Computed values

With PBE+D3(BJ), we obtain for ordered ZrSe₁.₅Te₀.₅ (space group Cm) (-0.5% biaxial strain in the (100) plane) an E_strain of 0.476 meV per atom and a half-trace of the in-plane stress tensor (compression negative) of -0.542 GPa.
With DFT (r2SCAN), we obtain for MgCdHg2Te4 (space group Pmm2) (+0.75% uniaxial strain along [001]) an E_strain of 0.130 meV per atom and a uniaxial stress σ (positive in tension) of 0.174 GPa.
Calculations on Ta2NbMoP4 (space group P3m1) (+1.5% biaxial strain in the (0001) plane) with PET-OMAD-S (machine-learned potential) yield an E_strain of 4.851 meV per atom and a half-trace of the in-plane stress tensor (compression negative) of 3.370 GPa.
With AM05, we obtain for SiC (space group R-3m) (+1.6% uniaxial strain along [11-20], other dimensions held) an E_strain of 3.985 meV per atom and a uniaxial stress σ (positive in tension) of 7.087 GPa.
With MACE-MPA-0 (machine-learned potential), we obtain for anatase TiO₂ (+2.4% biaxial strain in the (001) plane) an E_strain of 11.03 meV per atom and a half-trace of the in-plane stress tensor (compression negative) of 6.269 GPa.
Calculations on Sc3In2N5 (space group C2/m) (-2.25% uniaxial strain along [001]) with DFT-PBE yield an E_strain of 6.567 meV per atom and a uniaxial stress σ (positive in tension) of -7.467 GPa.
Calculations on WTiNb₂O₈ (space group Cm) (+1.5% uniaxial strain along [001], other dimensions held) with DFT-PBEsol (remark: doubtful) yield an E_strain of 2.438 meV per atom.
With PET-OMat-S (machine-learned potential), we obtain for CrMo₂WN₄ (space group P3m1) (-4.5% uniaxial strain along [0001]) an E_strain of 39.84 meV per atom and a uniaxial stress σ (positive in tension) of -29.91 GPa.
With DFT-PBE, we obtain for GaInZn₄O₇ (space group P6₃/mmc) (-1.2% biaxial strain in the (0001) plane) an E_strain of 2.757 meV per atom and a half-trace of the in-plane stress tensor (compression negative) of -3.085 GPa.
Calculations on rock salt YSe (space group Fm3̄m) (+2.4% biaxial strain in the (001) plane) with MACE-MPA-0 (machine-learned potential) yield an E_strain of 15.74 meV per atom and a half-trace of the in-plane stress tensor (compression negative) of 4.056 GPa.
Calculations on Ta2O5 (space group Cmmm) (-1.2% biaxial strain in the (001) plane) with DFT (LDA) yield an E_strain of 8.018 meV per atom and a half-trace of the in-plane stress tensor (compression negative) of -8.183 GPa.
With DFT-PBEsol, we obtain for Co₉MoTa₂ (space group R3m) (+1.6% biaxial strain in the (0001) plane, other dimensions held) (remark: doubtful) an E_strain of 11.43 meV per atom.
Calculations on Zr2GeSiO8 (space group I-4) (+2.4% uniaxial strain along [110]) with rigid-ion Morse (force field) yield an E_strain of 6.377 meV per atom and a uniaxial stress σ (positive in tension) of 8.201 GPa.
With PBE+D3(BJ), we obtain for In₆TeSSe₄ (space group Cm) (-3.6% biaxial strain in the (001) plane, other dimensions held) an E_strain of 29.62 meV per atom and a half-trace of the in-plane stress tensor (compression negative) of -5.282 GPa.
With SevenNet-l3i5 (machine-learned potential), we obtain for Co₂NiSiGe (space group P6̄m2) (-3% biaxial strain in the (0001) plane) an E_strain of 18.91 meV per atom and a half-trace of the in-plane stress tensor (compression negative) of -8.561 GPa.
Calculations on ZnHgCd₂S₄ (space group P3m1) (+1.6% biaxial strain in the (0001) plane, other dimensions held) with PET-OMAD-S (machine-learned potential) yield an E_strain of 5.010 meV per atom and a half-trace of the in-plane stress tensor (compression negative) of 2.043 GPa.
Calculations on Al₃Ga₅As₄Sb₄ (space group Cm) (+2% uniaxial strain along [100], other dimensions held) with SevenNet-l3i5 (machine-learned potential) yield an E_strain of 2.824 meV per atom and a uniaxial stress σ (positive in tension) of 1.663 GPa.
Calculations on MgPt (space group P213) (-0.5% biaxial strain in the (001) plane) with SevenNet-l3i5 (machine-learned potential) yield an E_strain of 0.233 meV per atom and a half-trace of the in-plane stress tensor (compression negative) of -0.461 GPa.
Calculations on NbTaO₅ (space group Pm) (+1.5% uniaxial strain along [001], other dimensions held) with DFT-PBE yield an E_strain of 2.821 meV per atom and a uniaxial stress σ (positive in tension) of 4.593 GPa.
Calculations on Ni₅Pt (space group P2/m) (+1.5% uniaxial strain along [010]) with MEAM (force field) yield an E_strain of 2.130 meV per atom and a uniaxial stress σ (positive in tension) of 3.737 GPa.
Calculations on Ta₂ScLuO₈ (space group P2) (-2.25% biaxial strain in the (001) plane) with DFT-PBE yield an E_strain of 11.08 meV per atom and a half-trace of the in-plane stress tensor (compression negative) of -6.669 GPa.
With revTPSS, we obtain for YIn₃Sc₄N₈ (space group Pm) (+1.6% biaxial strain in the (001) plane) an E_strain of 6.862 meV per atom and a half-trace of the in-plane stress tensor (compression negative) of 6.269 GPa.
Calculations on SiTi (space group Fm3̄m) (-1.5% biaxial strain in the (001) plane, other dimensions held) with PET-MAD-S 1.6 (machine-learned potential) yield an E_strain of 7.595 meV per atom and a half-trace of the in-plane stress tensor (compression negative) of -5.295 GPa.
With rigid-ion Morse (force field), we obtain for TiSiO4 (space group P63mc) (+0.5% biaxial strain in the (0001) plane) an E_strain of 0.552 meV per atom and a half-trace of the in-plane stress tensor (compression negative) of 0.921 GPa.
With MACE-MPA-0 (machine-learned potential), we obtain for GaMnCu₂Se₄ (space group I4̄) (-0.5% uniaxial strain along [001]) an E_strain of 0.053 meV per atom and a uniaxial stress σ (positive in tension) of -0.150 GPa.
Calculations on AlInCdO₄ (space group R3m) (+1.6% biaxial strain in the (11-20) plane, other dimensions held) with MACE-MPA-0+D3(BJ) (machine-learned potential) yield an E_strain of 6.882 meV per atom and a half-trace of the in-plane stress tensor (compression negative) of 5.339 GPa.
With PET-OMAD-S (machine-learned potential), we obtain for Al₄InP₂As₃ (space group R3m) (+2% uniaxial strain along [0001], other dimensions held) an E_strain of 3.808 meV per atom and a uniaxial stress σ (positive in tension) of 2.624 GPa.
With DFT (r2SCAN), we obtain for VTaN₂ (space group P3m1) (-3% uniaxial strain along [0001], other dimensions held) (remark: doubtful) an E_strain of 20.90 meV per atom.
With PET-OMAD-S (machine-learned potential), we obtain for ordered Mg₀.₂₅Zn₀.₇₅O (space group I4̄2m) (+2.4% biaxial strain in the (001) plane) an E_strain of 4.018 meV per atom and a half-trace of the in-plane stress tensor (compression negative) of 2.190 GPa.
With PW91, we obtain for Al₃P₂As (space group P3m1) (-2.4% biaxial strain in the (0001) plane) an E_strain of 14.15 meV per atom and a half-trace of the in-plane stress tensor (compression negative) of -4.493 GPa.
With PET-MAD-S 1.6+D3(BJ) (machine-learned potential), we obtain for orthorhombic SiS₂ (space group Ibam) (-2.25% uniaxial strain along [010]) an E_strain of 0.246 meV per atom and a uniaxial stress σ (positive in tension) of -0.119 GPa.
Calculations on In₃ScO₆ (space group R3) (+3% biaxial strain in the (0001) plane, other dimensions held) with WC yield an E_strain of 28.76 meV per atom and a half-trace of the in-plane stress tensor (compression negative) of 11.24 GPa.